Computed values

With r2SCAN, we obtain for Mg2Pb2SnS5 (R3m) (+2.4% uniaxial strain along [0001]) a calculated E_gap of 0.39 eV.
With RS-DDH, we obtain for Pb3SnO6 (R-3) (+2% uniaxial strain along [11-20], other dimensions held) a calculated direct gap E_g,dir of 2.362 eV.
Calculations on SrZrAs2O8 (C2/m) (at a pressure of 12 GPa) with r2SCAN (remark: without LO-TO splitting) yield an ω_max(Γ) of 963 cm-1.
With MACE-MPA-0 (machine-learned potential), we obtain for NbVFe (Imma) a shear modulus (VRH average) of 70.98 GPa, a Hill-averaged Young's modulus of 187.7 GPa, a Poisson's ratio (Voigt–Reuss–Hill average) of 0.322, a longitudinal sound velocity v_l (polycrystalline) of 5.902 km s⁻¹, a shear sound speed (polycrystalline) of 3.025 km s⁻¹ and an elastic-constant Debye temperature T_D of 416.1 K.
With PET-OMat-S (machine-learned potential), we obtain for ordered Hg0.375Zn0.625S (P3m1) an E_f of -0.52 eV per atom.
Calculations on TeS (P63/mmc) with RPA@r²SCAN (remark: doubtful: it includes the strain energy of another functional's geometry) yield an E_f of 0.36 eV per atom.
Calculations on the strontium iridium palladium nitride Sr2IrPdN2 (Pmmm) with HSE06 (remark: doubtful: it includes the strain energy of another functional's geometry) yield an E_f of -0.51 eV per atom.
With HSE06, we obtain for the Li-In compound Li3In (Fm-3m) (at a pressure of 3 GPa) (remark: without LO-TO splitting) an ω_max(Γ) of 393 cm-1.
With PBEsol, we obtain for the aluminum tin telluride Al2SnTe (I-42d) an elastic constant C33 of 67.90 GPa, an elastic constant C44 of 29.23 GPa, a Poisson's ratio (Voigt–Reuss–Hill average) of 0.282, a longitudinal sound velocity v_l (polycrystalline) of 4.285 km s⁻¹, a shear sound speed (polycrystalline) of 2.361 km s⁻¹ and an elastic-constant Debye temperature T_D of 252.1 K.
With PBEsol, we obtain for WVC2 (Pmm2) a volume per atom of 9.7 A^3/atom.
With r2SCAN, we obtain for Ti2Si2O7 (C2/m) (remark: doubtful: it relaxed to a cell whose proportions differ from the given one's by over 8%) a frequency of the lowest Γ-point optical mode (negative values denote imaginary frequencies) of -189.6 cm-1.
With LDA, we obtain for In5AlNP5 (Cm) (remark: doubtful: it includes the strain energy of another functional's geometry) an E_f of -0.21 eV per atom.
With PBEsol, we obtain for niobium subnitride (P42/mnm) a volume per atom of 13.4 A^3/atom.
Calculations on the silver zinc indium oxide AgZn2InO4 (I-42m) with PBEsol+D3(BJ) yield a frequency of the lowest Γ-point optical mode (negative values denote imaginary frequencies) of 17.10 cm-1.
With PET-MAD-S 1.6 (machine-learned potential), we obtain for InAl2AsBi2 (P3m1) a shear modulus (VRH average) of 24.09 GPa, a Hill-averaged Young's modulus of 61.74 GPa, an elastic constant C11 of 79.06 GPa, an elastic constant C12 of 30.00 GPa, an elastic constant C13 of 28.23 GPa and an elastic constant C33 of 93.38 GPa.
With PET-OMat-S (machine-learned potential), we obtain for TiTa3Si2 (Fmm2) (+0.5% biaxial strain in the (001) plane) an elastic strain energy of 0.860 meV atom⁻¹ and a ⟨σ_∥⟩ (tension positive) of 1.740 GPa.